Calculated properties

Calculations on a hydrogen interstitial (H$_\text{i}$) in monoclinic Zn$_{3}$PCl$_{2}$F in Pm with the study of a defect in DD-RSH-CAM (with r2SCAN's lattice and size correction) yield an E$_{A}$ − E$_{VBM}$ of the defect (DD-RSH-CAM) of 1.55 eV, a DD-RSH-CAM depth of the defect's deepest level from the nearer band edge of 1.42 eV, a depth of the hydrogen interstitial donor level below the conduction band edge, from DD-RSH-CAM of 1.42 eV and a ΔE$_{form}$(H_i, q = +1, E$_{F}$ = E$_{VBM}$) from DD-RSH-CAM with a H$_{2}$(g) reservoir of -0.32 eV.

Calculations on Sn3CaNaGeAs4 in R-3m with r2SCAN+rVV10 yield a density ρ of 5.20 g/cm³, an energy relative to the most stable decomposition products of 38 meV atom⁻¹, a cohesive energy of 3.44 eV atom⁻¹ and a density of states at the Fermi level of 0.18 per eV per atom.

With r2SCAN meta-GGA, we obtain for monoclinic TiNbN$_{2}$ in C2/m a bulk modulus K of 305 GPa.

With r2SCAN+rVV10, we obtain for orthorhombic Zn$_{3}$AsTe$_{2}$ in Cmc2$_{1}$ an area-averaged γ of the equilibrium crystal shape (ECS) of 0.47 J/m², a Wulff area ratio A$_{hkl}$/A$_{total}$ for the dominant form of 30 %, a degree of flatness of the equilibrium particle shape of 1.01, an elongation of the equilibrium morphology of 1.09, a Wulff crystal sphericity of 0.93 and an E$_{f}$ of a 5 nm nanoparticle of -0.221 eV atom⁻¹.

With DFT (PBEsol), we obtain for tetragonal Nb$_{3}$Au in P4/nmm a bulk modulus K of 191 GPa.

Calculations on a trigonal Ti$_{5}$Ta$_{2}$Si$_{2}$N$_{10}$(0001) slab in P$\bar{3}$m1 with r2SCAN meta-GGA yield a surface energy σ of 0.06 J/m².

Calculations on Ag10Te in P4/nmm with r2SCAN+rVV10 yield a bulk modulus K of 97 GPa.

With r2SCAN meta-GGA, we obtain for hexagonal HfNi$_{2}$Zn$_{3}$ in P6/mmm a bulk modulus K of 154 GPa.

Calculations on tetragonal Ca$_{2}$YAl$_{3}$Hf$_{2}$O$_{12}$ in I4$_{1}$/acd with r2SCAN meta-GGA yield a formation energy from the elements of -3.59 eV atom⁻¹.

With GW (G₀W₀@r2SCAN), we obtain for orthorhombic CaY$_{2}$Te$_{4}$ in Pnma (start: r²SCAN) a theoretical band gap of 2.70 eV.

Calculations on monoclinic CuAu$_{2}$V$_{3}$O$_{12}$ in C2/c (element: O) with r2SCAN+U yield an E$_{f}$(V_O) at the surface of 0.51 eV.

Calculations on the (001) surface of Hf2GeAs3 in P-4m2 (sites: 1) with RPA, on RPBE's structures yield an E$_{ads}$(H) from the RPA of -0.34 eV.

Calculations on trigonal Li$_{9}$Pt$_{2}$Ir$_{8}$Te$_{20}$ in P$\bar{3}$m1 with r2SCAN+rVV10 yield a bulk modulus K of 58 GPa.

Calculations on triclinic Ni$_{21}$OsO$_{22}$ in P$\bar{1}$ with r2SCAN+U yield a density ρ of 7.25 g/cm³ and an energy relative to the most stable decomposition products of 93 meV atom⁻¹.

Calculations on SrBiZnVO6 in Pnma with r2SCAN meta-GGA yield a mean atomic volume of 15.0 Å³ per atom.

With r2SCAN meta-GGA, we obtain for a neutral tin vacancy (V$_\text{Sn}$) in orthorhombic KSn$_{2}$I$_{4}$Br in Cmcm a change in net magnetic moment per vacancy of 0.00 μB.